| Formula | Symmetry | Functional | Quadrupole coupling size (Pd) [MHz] | Highest NQR line (Pd) [MHz] |
|---|---|---|---|---|
| LaPdAu2 | Pmmn | r²SCAN | 284 | 85.3 |